formula & space group & functional & phonon cut-off frequency ν_max [cm-1] & ωLO,max at Γ [cm-1] & arithmetic mean of the phonon frequencies [cm-1] & Debye characteristic temperature from the first moment of the phonon spectrum [K] & width of the largest phonon bandgap [cm-1] & zero-point vibrational energy (ZPVE) [meV per atom] \\
\hline
Bi3Mn4O12(NO3) & P312 & r2SCAN+U+rVV10 & 1404 & 1384 & 410 & 786 & 284 & 76.2 \\
Sn2O(SO4) & P-421c & r2SCAN & 1164 & 1164 & 400 & 768 & 329 & 74.4 \\